gallium arsenide, at p = 2 GPa by PET-OMAD-S (machine-learned potential) -> v_L (polycrystal) 4.774 km/s, isotropic aggregate V_S 2.645 km/s, Debye temperature from elastic constants 312.8 K [expt.: GaAs (F-43m) at ambient pressure: longitudinal speed of sound 5.24 km/s, transverse speed of sound 3.35 km/s (single crystal, 300 K, piezoelectrically active shear mode); GaAs (zinc blende, F-43m) at ambient pressure: Debye temperature 348 K (from elastic constants)]
aluminum nitride, under biaxial strain of +1% in the (0001) plane by DFT (PBEsol) -> m_e* 0.29 m_0
Heusler LuPd2In by DFT (PBEsol) -> density of states within about 0.2 eV of the Fermi energy 0.456 states/eV per atom, average band velocity magnitude at E_F 7.293 10⁵ m/s, isotropic shear modulus μ (Hill approximation) 40.27 GPa, modulus of elasticity (Hill average) 109.3 GPa, elastic stiffness coefficient c11 157.8 GPa, elastic stiffness coefficient c12 112.3 GPa
TiNbN2 (P-3m1, trigonal) by PET-MAD-S 1.6 (machine-learned potential) -> cell volume per atom 10.1 Å3/atom
Sr2ZnN2 (I4/mmm, tetragonal), at p = 10 GPa by HSE06@PBE -> computed E_g 1.67 eV
InAsAlP3 (P3m1, trigonal) by RPBE (remark: doubtful) -> density of states within about 0.2 eV of the Fermi energy 0.158 states/eV per atom
rubidium silver bismuth chloride (Fm-3m, cubic) by DFT (r2SCAN) -> volumetric mass density 3.765 g/cm3, mean nearest-neighbor separation 2.897 Å, unit-cell parameter a 10.73 Å, mean Rb-site bond distance (CN = 12) 3.794 Å
HfZrC2 (P4/mmm) by DFT (PBEsol) -> intrinsic resistivity at 300 K 15.8 μΩ-cm